Simulation summary

Q: What does GGA-PBE give for a neutral vacant Li site in α-LiIO$_3$ (cell size N$_{atoms}$ = 30)?
A: The average nearest-neighbor outward relaxation at the defect site is 0.149 Å and the maximum host-atom displacement is 0.547 Å.

Q: What does LDA give for a neutral O vacancy (site 3 of 4) in a sheet of W4S3O5 (36-atom cell, from the pure elements) (remark: doubtful: it includes the strain energy of another functional's geometry)?
A: The E$_{form}$ is 5.08 eV.

Q: What does HSE06@PBE give for an atomically thin sheet of ordered ZrNCl$_{0.75}$I$_{0.125}$Br$_{0.125}$?
A: The calculated bandgap energy is 3.14 eV.

Task: estimate the GGA-PBEsol result for the (010) surface plane of ordered PdSi$_{0.5}$Ge$_{0.5}$ [Pmc2$_1$] (18.5-Å-thick slab).
Answer: calculated bandgap energy 0.00 eV